Ge(100)-(2×1) surface with two H per dimer (one on each atom) versus an amorphous SiO₂ surface with 4.1 OH sites per nm², initial uptake of B2H6 with no inhibitor, precursor pressure of 10 Pa by transition-state theory on r²SCAN+rVV10 (no better than guessing on published processes) (remark: this method missed its lab check on sticking probabilities; first steps on ideal surfaces, not a film's selectivity; one patch of a glass that a learned potential made; the slab has a lower form; this approach missed its lab check on selectivity; uptake on H-terminated Ge is rough) -> log10 of the ratio of the uptake rate on H-terminated Ge to that on SiO₂ at 400 °C -3.3, log10 of the ratio of the uptake rate on H-terminated Ge to that on SiO₂ at 500 °C -2.7, log10 of the ratio of the uptake rate on H-terminated Ge to that on SiO₂ at 600 °C -2.3